Calculated properties

compound; space group; functional; calculated smallest direct gap from G0W0 with spin-orbit coupling [eV]; calculated G₀W₀+SOC gap difference Eg(direct) − Eg(fundamental) [eV]
NaLuO2; I41/amd; G0W0@r2SCAN (with r2SCAN's spin-orbit coupling added); 6.44; 0.00
LuMg2TaN4; P4122; G0W0@r2SCAN (with r2SCAN's spin-orbit coupling added); 1.66; 0.00
CsLuMgO3; Cmcm; G0W0@r2SCAN (with r2SCAN's spin-orbit coupling added); 5.82; 0.00
KInSn2S6; C2/m; G0W0@r2SCAN (with r2SCAN's spin-orbit coupling added); 3.24; 0.17
TlAu(NO2)2; P-1; G0W0@r2SCAN (with r2SCAN's spin-orbit coupling added); 2.99; 0.04
scheelite-type sodium periodate; -; G0W0@r2SCAN (with r2SCAN's spin-orbit coupling added); 5.05; 0.01
Ca2SBr2; P-3m1; G0W0@r2SCAN (with r2SCAN's spin-orbit coupling added); 6.55; 0.58
RbTaF6; R-3m; G0W0@r2SCAN (with r2SCAN's spin-orbit coupling added); 11.03; 0.07
BaAlBO4; P63; G0W0@r2SCAN (with r2SCAN's spin-orbit coupling added); 7.45; 0.12
LaBi2O4I; P4mm; G0W0@r2SCAN (with r2SCAN's spin-orbit coupling added); 2.99; 0.81
cesium hexafluoronickelate(IV); Fm-3m; G0W0@r2SCAN (with r2SCAN's spin-orbit coupling added); 5.91; 0.06
Fr2CsYBr6; Fm-3m; G0W0@r2SCAN (with r2SCAN's spin-orbit coupling added); 6.61; 0.00
cesium tetraiodoaluminate; I-4; G0W0@r2SCAN (with r2SCAN's spin-orbit coupling added); 5.76; 0.00
CsCl-type cesium fluoride; Pm-3m; G0W0@r2SCAN (with r2SCAN's spin-orbit coupling added); 9.81; 0.00
cesium hexafluorobismuthate; Fm-3m; G0W0@r2SCAN (with r2SCAN's spin-orbit coupling added); 8.61; 0.03
Sr2LuF7; I4mm; G0W0@r2SCAN (with r2SCAN's spin-orbit coupling added); 9.93; 0.03